{"compound": "CaCo₂B₂N", "space_group": "#139", "method": "PET-OMat-S (machine-learned potential)", "average volume per atom [Å3/atom]": 10.5}
{"compound": "HP-LaPdSn", "method": "r²SCAN", "average volume per atom [Å3/atom]": 24.0}